Calculated properties

Calculations on an O atom (neighbours Zn at 1.90 Å (which has 4 O), Zn at 1.94 Å (4 O), Zn at 1.98 Å (4 O), In at 2.12 Å (4 O); 2.99 Å from the defect) at an O vacancy (charge +1; the missing O was bonded to 3 In; nearest metals In at 1.9 Å, In at 2.0 Å, In at 2.2 Å, Zn at 3.1 Å and In at 3.2 Å) in InGaZnO4 in the amorphous phase with HSE06 on r²SCAN geometries (remark: a learned potential made the glass; it may ionize in a larger cell; this form is never the stable one in HSE06) yield a s-orbital spin population in the atom's PAW sphere of 0.009 electrons and a p spin population ρp inside the atom's PAW sphere of 0.067 electrons.

With DFT (r2SCAN), we obtain for an In atom (neighbours O at 2.12, 2.15, 2.16, 2.17 and 2.19 Å; nearest metal Zn at 3.05 Å; 4.79 Å from the defect) at an O vacancy (charge +1; the missing O was bonded to 2 In and 1 Zn; nearest metals Zn at 2.0 Å, In at 2.0 Å, In at 2.0 Å, In at 3.6 Å and Zn at 3.6 Å) in a-In-Zn-O (cation ratio In:Zn = 2:1) (remark: a learned potential made the glass; the structure isn't a minimum in HSE06; it may ionize in a larger cell; this form is never the stable one in HSE06) a s-orbital spin population in the atom's PAW sphere of 0.002 electrons, a p spin population ρp inside the atom's PAW sphere of 0.000 electrons and a net spin of d character in the atom's projector augmented-wave sphere of 0.000 electrons.

Calculations on an In atom (neighbours O at 2.14, 2.15, 2.15, 2.15, 2.18 and 2.46 Å; nearest metal In at 3.23 Å; 3.75 Å from the defect) at interstitial H (charge 0; as H on metal; nearest metals Zn at 1.7 Å, In at 2.7 Å, In at 2.9 Å, Zn at 2.9 Å and In at 3.5 Å) in amorphous mixed oxide of indium, gallium and zinc in the atomic proportions 5:1:3 with LAK on r²SCAN geometries (remark: a learned potential made the glass; the structure isn't a minimum in HSE06; this form is never the stable one in HSE06) yield a s-orbital spin population in the atom's PAW sphere of -0.001 electrons, a p spin population ρp inside the atom's PAW sphere of -0.001 electrons and a net spin of d character in the atom's projector augmented-wave sphere of 0.001 electrons.

With LAK on r²SCAN geometries, we obtain for an In atom (neighbours O at 2.11, 2.14, 2.16, 2.20, 2.26 and 2.28 Å; nearest metal Zn at 2.90 Å; 5.02 Å from the defect) at an O vacancy (charge +1; the missing O was bonded to 1 In, 1 Ga and 1 Zn; nearest metals Zn at 1.7 Å, Ga at 1.9 Å, In at 2.7 Å, Zn at 3.3 Å and Zn at 3.3 Å) in amorphous mixed oxide of indium, gallium and zinc in the atomic proportions 5:1:6 (remark: a learned potential made the glass; it may ionize in a larger cell; this form is never the stable one in HSE06) a s-orbital spin population in the atom's PAW sphere of 0.003 electrons, a p spin population ρp inside the atom's PAW sphere of 0.003 electrons and a net spin of d character in the atom's projector augmented-wave sphere of 0.001 electrons.

With DFT (r2SCAN), we obtain for a Ga atom (neighbours O at 1.84, 1.85 and 1.87 Å; nearest metal Zn at 2.58 Å; 1.48 Å from the defect) with the most spin in its sphere at an O vacancy (charge +1; the missing O was bonded to 2 Ga and 1 Zn; nearest metals Ga at 1.5 Å, Ga at 2.0 Å, Zn at 2.1 Å, Ga at 3.3 Å and Ga at 3.4 Å) in amorphous Ga-Zn oxide (Ga:Zn = 1:1) (remark: a learned potential made the glass; this form is never the stable one in HSE06) a s-orbital spin population in the atom's PAW sphere of 0.073 electrons, a p spin population ρp inside the atom's PAW sphere of 0.111 electrons and a net spin of d character in the atom's projector augmented-wave sphere of 0.015 electrons.

Calculations on a Zn atom (neighbours O at 1.91, 1.92 and 1.97 Å; nearest metal Ga at 2.76 Å; 1.77 Å from the defect) at an O vacancy (charge +1; the missing O was bonded to 2 Ga and 1 Zn; nearest metals Ga at 1.6 Å, Zn at 1.8 Å, Ga at 2.1 Å, Zn at 3.4 Å and Zn at 3.4 Å) in amorphous Ga-Zn oxide (Ga:Zn = 1:5) with DFT (r2SCAN) (remark: a learned potential made the glass; this form is never the stable one in HSE06) yield a s-orbital spin population in the atom's PAW sphere of 0.012 electrons, a p spin population ρp inside the atom's PAW sphere of 0.038 electrons and a net spin of d character in the atom's projector augmented-wave sphere of 0.029 electrons.

With DFT (r2SCAN), we obtain for a Ga atom (neighbours O at 1.81, 1.82, 1.84 and 1.92 Å; nearest metal Ga at 2.95 Å; 2.69 Å from the defect) at an O vacancy holding two H (charge +1; as unbonded H and H on metal; the missing O was bonded to 3 Ga; nearest metals Ga at 1.7 Å, Ga at 2.1 Å, Ga at 2.5 Å, Ga at 3.0 Å and Ga at 3.4 Å) in a-Ga-Zn-O (cation ratio Ga:Zn = 5:1) (remark: a learned potential made the glass; this form is never the stable one in HSE06) a s-orbital spin population in the atom's PAW sphere of -0.002 electrons, a p spin population ρp inside the atom's PAW sphere of -0.003 electrons and a net spin of d character in the atom's projector augmented-wave sphere of -0.001 electrons.

With LAK on r²SCAN geometries, we obtain for an In atom (neighbours O at 2.11, 2.18, 2.19 and 2.27 Å; nearest metal Zn at 3.01 Å; 2.17 Å from the defect) with the most spin in its sphere at an O vacancy (charge +1; the missing O was bonded to 2 In and 1 Zn; nearest metals Zn at 1.8 Å, In at 2.2 Å, In at 2.3 Å, Zn at 3.2 Å and Zn at 3.3 Å) in a-In-Zn-O (cation ratio In:Zn = 1:3) (remark: a learned potential made the glass; it may ionize in a larger cell; this form is never the stable one in HSE06) a s-orbital spin population in the atom's PAW sphere of 0.125 electrons, a p spin population ρp inside the atom's PAW sphere of 0.077 electrons and a net spin of d character in the atom's projector augmented-wave sphere of -0.001 electrons.

With DFT (r2SCAN), we obtain for an O atom (neighbours In at 2.11 Å (which has 4 O), Zn at 2.12 Å (5 O), In at 2.16 Å (6 O), Zn at 2.19 Å (4 O); 2.54 Å from the defect) at an O vacancy (charge +1; the missing O was bonded to 3 In; nearest metals In at 1.9 Å, In at 2.2 Å, In at 2.9 Å, Zn at 3.1 Å and Zn at 3.2 Å) in amorphous In-Zn oxide (In:Zn = 1:5) (remark: a learned potential made the glass; it may ionize in a larger cell; this form is never the stable one in HSE06) a s-orbital spin population in the atom's PAW sphere of 0.006 electrons and a p spin population ρp inside the atom's PAW sphere of 0.058 electrons.

Calculations on an H atom (neighbours Zn at 1.69 Å (which has 3 O), Zn at 1.74 Å (4 O), In at 2.42 Å (4 O); nearest O at 2.71 and 2.74 Å) at an O vacancy holding one H (charge 0; as H on metal; the missing O was bonded to 1 In and 3 Zn; nearest metals Zn at 1.7 Å, In at 1.9 Å, Zn at 2.1 Å, Zn at 2.6 Å and Zn at 3.5 Å) in amorphous mixed oxide of indium, gallium and zinc in the atomic proportions 1:1:2 with DFT (r2SCAN) (remark: a learned potential made the glass; it may ionize in a larger cell; this form is never the stable one in HSE06) yield a s-orbital spin population in the atom's PAW sphere of 0.029 electrons.

With HSE06 on r²SCAN geometries, we obtain for an O atom (neighbours Zn at 1.97 Å (which has 4 O), Zn at 2.14 Å (4 O), In at 2.25 Å (6 O), In at 2.34 Å (5 O), In at 2.62 Å (6 O); 2.53 Å from the defect) at interstitial H (charge 0; as H on metal; nearest metals Zn at 1.8 Å, Zn at 2.0 Å, In at 2.2 Å, Zn at 3.1 Å and Zn at 3.1 Å) in a-In-Zn-O (cation ratio In:Zn = 1:2) (remark: a learned potential made the glass; the structure isn't a minimum in HSE06; this form is never the stable one in HSE06) a s-orbital spin population in the atom's PAW sphere of 0.003 electrons and a p spin population ρp inside the atom's PAW sphere of 0.087 electrons.

With LAK on r²SCAN geometries, we obtain for an O atom (neighbours In at 2.08 Å (which has 4 O), In at 2.16 Å (4 O), In at 2.31 Å (7 O), In at 2.34 Å (5 O); 2.4 Å from the defect) at an O vacancy (charge +1; the missing O was bonded to 3 In; nearest metals In at 2.0 Å, In at 2.1 Å, In at 2.5 Å, In at 3.4 Å and In at 3.7 Å) in In2O3 in the amorphous phase (remark: a learned potential made the glass; this form is never the stable one in HSE06) a s-orbital spin population in the atom's PAW sphere of 0.005 electrons and a p spin population ρp inside the atom's PAW sphere of 0.066 electrons.

Calculations on an H atom (no metal; nearest O at 2.42 and 2.93 Å; H at 0.748 Å) at an O vacancy holding two H (charge +1; as H2; the missing O was bonded to 1 In, 1 Ga and 1 Zn; nearest metals Ga at 2.0 Å, Zn at 2.0 Å, In at 2.9 Å, Ga at 3.1 Å and Ga at 3.2 Å) in amorphous mixed oxide of indium, gallium and zinc in the atomic proportions 1:2:1 with HSE06 on r²SCAN geometries (remark: a learned potential made the glass; this form is never the stable one in HSE06) yield a s-orbital spin population in the atom's PAW sphere of 0.001 electrons.

Calculations on an O atom (neighbours Ga at 1.85 Å (which has 4 O), Zn at 1.89 Å (4 O), Zn at 1.93 Å (3 O); 3.22 Å from the defect) at an O vacancy holding one H (charge 0; as H on metal; the missing O was bonded to 1 Ga and 3 Zn; nearest metals Ga at 1.8 Å, Zn at 2.1 Å, Zn at 2.2 Å, Zn at 3.0 Å and Ga at 3.3 Å) in a-Ga-Zn-O (cation ratio Ga:Zn = 1:2) with LAK on r²SCAN geometries (remark: a learned potential made the glass; this form is never the stable one in HSE06) yield a s-orbital spin population in the atom's PAW sphere of 0.006 electrons and a p spin population ρp inside the atom's PAW sphere of 0.050 electrons.

With DFT (r2SCAN), we obtain for an In atom (neighbours O at 2.08, 2.13, 2.19, 2.22, 2.27 and 2.40 Å; nearest metal Ga at 3.08 Å; 4.6 Å from the defect) at an O vacancy holding two H (charge +1; as two H on metals; the missing O was bonded to 1 In and 3 Zn; nearest metals Zn at 2.0 Å, Zn at 2.1 Å, In at 2.2 Å, Zn at 2.8 Å and Zn at 3.3 Å) in amorphous mixed oxide of indium, gallium and zinc in the atomic proportions 3:1:1 (remark: a learned potential made the glass; the structure isn't a minimum in HSE06; this form is never the stable one in HSE06) a s-orbital spin population in the atom's PAW sphere of -0.001 electrons, a p spin population ρp inside the atom's PAW sphere of -0.001 electrons and a net spin of d character in the atom's projector augmented-wave sphere of 0.002 electrons.

Calculations on a Ga atom (neighbours O at 1.81, 1.87 and 1.93 Å; nearest metal Zn at 3.01 Å; 1.92 Å from the defect) with the most spin in its sphere at an O vacancy (charge +1; the missing O was bonded to 2 Ga and 1 Zn; nearest metals Zn at 1.9 Å, Ga at 1.9 Å, Ga at 2.5 Å, Ga at 3.1 Å and Ga at 3.2 Å) in amorphous Ga-Zn oxide (Ga:Zn = 2:1) with DFT (r2SCAN) (remark: a learned potential made the glass; this form is never the stable one in HSE06) yield a s-orbital spin population in the atom's PAW sphere of 0.092 electrons, a p spin population ρp inside the atom's PAW sphere of 0.094 electrons and a net spin of d character in the atom's projector augmented-wave sphere of 0.008 electrons.

Calculations on an H atom (neighbours Ga at 1.55 Å (which has 4 O); nearest O at 2.52 and 2.56 Å) at an O vacancy holding one H (charge 0; as H on metal; the missing O was bonded to 3 Ga; nearest metals Ga at 1.2 Å, Ga at 1.8 Å, Ga at 2.5 Å, Ga at 3.1 Å and Ga at 3.2 Å) in amorphous Ga2O3 with DFT (r2SCAN) (remark: a learned potential made the glass; this form is never the stable one in HSE06) yield a s-orbital spin population in the atom's PAW sphere of 0.005 electrons.

Calculations on an In atom (neighbours O at 2.07, 2.08, 2.11, 2.14 and 2.19 Å; nearest metal Ga at 3.14 Å; 5.97 Å from the defect) at an O vacancy holding one H (charge 0; as H on metal; the missing O was bonded to 1 In and 2 Ga; nearest metals In at 2.0 Å, Zn at 2.2 Å, In at 3.1 Å, Ga at 3.2 Å and Ga at 3.2 Å) in amorphous In-Ga-Zn oxide (In:Ga:Zn = 2:3:1) with DFT (r2SCAN) (remark: a learned potential made the glass; this form is never the stable one in HSE06) yield a s-orbital spin population in the atom's PAW sphere of 0.001 electrons, a p spin population ρp inside the atom's PAW sphere of -0.002 electrons and a net spin of d character in the atom's projector augmented-wave sphere of 0.000 electrons.

With LAK on r²SCAN geometries, we obtain for an In atom (neighbours O at 2.06, 2.11, 2.15, 2.20, 2.23 and 2.43 Å; nearest metal In at 3.30 Å; 4.75 Å from the defect) at an O vacancy (charge +1; the missing O was bonded to 2 In and 1 Ga; nearest metals Ga at 1.7 Å, In at 1.9 Å, In at 2.7 Å, Ga at 3.1 Å and Ga at 3.3 Å) in a-In-Ga-O (cation ratio In:Ga = 1:1) (remark: a learned potential made the glass; this form is never the stable one in HSE06) a s-orbital spin population in the atom's PAW sphere of 0.001 electrons, a p spin population ρp inside the atom's PAW sphere of 0.001 electrons and a net spin of d character in the atom's projector augmented-wave sphere of 0.000 electrons.

With HSE06 on r²SCAN geometries, we obtain for an In atom (neighbours O at 2.06, 2.09, 2.11 and 2.32 Å; nearest metal Ga at 3.13 Å; 1.92 Å from the defect) with the most spin in its sphere at an O vacancy (charge +1; the missing O was bonded to 4 In; nearest metals In at 1.9 Å, In at 2.3 Å, In at 2.5 Å, In at 2.7 Å and In at 3.6 Å) in amorphous mixed oxide of indium, gallium and zinc in the atomic proportions 2:1:1 (remark: a learned potential made the glass; this form is never the stable one in HSE06) a s-orbital spin population in the atom's PAW sphere of 0.089 electrons, a p spin population ρp inside the atom's PAW sphere of 0.074 electrons and a net spin of d character in the atom's projector augmented-wave sphere of 0.007 electrons.

With LAK on r²SCAN geometries, we obtain for a Ga atom (neighbours O at 1.80, 1.82 and 1.83 Å; H at 1.74 Å; nearest metal Ga at 3.05 Å; 1.74 Å from the defect) at an O vacancy holding one H (charge 0; as H on metal; the missing O was bonded to 3 Ga; nearest metals Ga at 1.9 Å, Ga at 1.9 Å, Ga at 2.0 Å, Ga at 3.3 Å and Ga at 3.3 Å) in amorphous In-Ga-Zn oxide (In:Ga:Zn = 1:3:2) (remark: a learned potential made the glass; it may ionize in a larger cell; this form is never the stable one in HSE06) a s-orbital spin population in the atom's PAW sphere of 0.010 electrons, a p spin population ρp inside the atom's PAW sphere of 0.014 electrons and a net spin of d character in the atom's projector augmented-wave sphere of 0.004 electrons.

Calculations on an In atom (neighbours O at 2.08, 2.09, 2.14, 2.17, 2.21 and 2.34 Å; nearest metal Ga at 2.85 Å; 5.03 Å from the defect) at an O vacancy (charge +1; the missing O was bonded to 1 In and 3 Ga; nearest metals Ga at 1.8 Å, Ga at 1.8 Å, Ga at 2.3 Å, In at 2.8 Å and Ga at 3.1 Å) in a-In-Ga-O (cation ratio In:Ga = 1:2) with LAK on r²SCAN geometries (remark: a learned potential made the glass; this form is never the stable one in HSE06) yield a s-orbital spin population in the atom's PAW sphere of 0.004 electrons, a p spin population ρp inside the atom's PAW sphere of 0.001 electrons and a net spin of d character in the atom's projector augmented-wave sphere of 0.001 electrons.

With DFT (r2SCAN), we obtain for an In atom (neighbours O at 2.06, 2.11, 2.13, 2.23 and 2.25 Å; nearest metal In at 3.11 Å; 4.75 Å from the defect) at an O vacancy (charge +1; the missing O was bonded to 2 In and 1 Ga; nearest metals In at 1.5 Å, Ga at 2.6 Å, In at 2.7 Å, Zn at 3.2 Å and In at 4.7 Å) in amorphous mixed oxide of indium, gallium and zinc in the atomic proportions 4:1:1 (remark: a learned potential made the glass; this form is never the stable one in HSE06) a s-orbital spin population in the atom's PAW sphere of 0.001 electrons, a p spin population ρp inside the atom's PAW sphere of 0.001 electrons and a net spin of d character in the atom's projector augmented-wave sphere of 0.001 electrons.

Calculations on an In atom (neighbours O at 2.13, 2.17, 2.18, 2.20, 2.21 and 2.58 Å; nearest metal Zn at 2.97 Å; 4.7 Å from the defect) at an O vacancy (charge +1; the missing O was bonded to 1 In and 2 Zn; nearest metals Zn at 1.7 Å, Zn at 1.9 Å, In at 2.1 Å, Zn at 3.4 Å and Zn at 3.5 Å) in a-In-Zn-O (cation ratio In:Zn = 1:1) with HSE06 on r²SCAN geometries (remark: a learned potential made the glass; this form is never the stable one in HSE06) yield a s-orbital spin population in the atom's PAW sphere of 0.002 electrons, a p spin population ρp inside the atom's PAW sphere of 0.000 electrons and a net spin of d character in the atom's projector augmented-wave sphere of 0.000 electrons.